Simulation summary

methylated amorphous SiO2 (a model of SiOCH), with 2.8 Si-CH3 and 1.4 OH per nm², reaction O-H* + HfCl4 → O-HfCl3* + HCl at a full inhibitor layer of butylphosphonic acid (bound by BuPO3H2 + OH* → PC4H10O3* + H2O; 0.7 per nm²), 1.45 nm² cell / HSE06-D3(BJ)//r2SCAN+rVV10 (remark: not checked against measurements; one patch of a glass that a learned potential made; the slab may have a lower form) / transition-state level, with the zero of energy at the separated reactants: 0.12 eV / activation barrier from the adsorbed state: 1.86 eV / shift of the transition-state energy by the inhibitor, inhibited less uninhibited surface, each at its best site: 0.51 eV / final-state energy with products adsorbed, relative to reactants at infinite separation: -0.20 eV / reaction energy from the separated reactants to the separated products: 0.12 eV